First-principles data

According to GGA-PBEsol, ScCu2InO4 [P-3m1] (under biaxial strain of +3% in the (0001) plane, other dimensions fixed) has an energy relative to the unstrained cell of 16.08 meV/atom.
At the DFT-LDA level, a sheet of MoSe2 (+1% biaxial strain in its plane) shows an energy relative to the unstrained cell of 2.699 meV/atom and a mean in-plane stress, positive in tension of 1.450 N/m.
According to CHGNet 0.3.0 (machine-learned potential), WMoSi4 [Cmme] (biaxial ε_∥ = -1%, (010) plane) has an energy relative to the unstrained cell of 1.331 meV/atom and a mean in-plane stress, positive in tension of -1.788 GPa.
According to PET-MAD-S 1.6 (machine-learned potential), Zr3HfO8 [Pmm2] (uniaxially strained by +1% along [001]) has an energy relative to the unstrained cell of 0.968 meV/atom and a uniaxial stress, positive in tension of 2.747 GPa.
At the GFN1-xTB (tight binding) level, GeSi4 [R3m] (uniaxially strained by -1.5% along [11-20]) shows an energy relative to the unstrained cell of 1.921 meV/atom and a uniaxial stress, positive in tension of -1.839 GPa.
According to r2SCAN+D3(BJ), moschelite (mercury(I) iodide) (uniaxially strained by +0.75% along [100]) has an energy relative to the unstrained cell of 0.010 meV/atom and a uniaxial stress, positive in tension of 0.014 GPa.
According to DFT-LDA, Zn2SSe [P3m1] (biaxial ε_∥ = +1.5%, (0001) plane) has an energy relative to the unstrained cell of 3.896 meV/atom and a mean in-plane stress, positive in tension of 2.211 GPa.
At the SevenNet-0 (machine-learned potential) level, Fe3Co4 [R-3m] (+0.8% uniaxial strain along [11-20]) shows an energy relative to the unstrained cell of 0.343 meV/atom and a uniaxial stress, positive in tension of 1.276 GPa.